First-principles data

We ran DFT-HSE06 on the Mg_Ga-V_Ga associate in wurtzite gallium mononitride (charge -1, spin 3/2, about C1 symmetry, nucleus: Ga with 4 N at 1.89 to 1.97 Å, 1.89 Å from the atom with the most spin) and found that its nuclear quadrupole coupling constant (NQCC) of gallium-69 is 14.5 MHz, its EFG asymmetry (Vxx − Vyy)/Vzz is 0.82, its net unpaired spin inside the atomic Voronoi polyhedron is -0.004 electrons, its integrated s spin density inside the atomic PAW sphere is -0.006 electrons, its integrated p spin density inside the atomic PAW sphere is -0.011 electrons and its integrated d spin density inside the atomic PAW sphere is 0.010 electrons.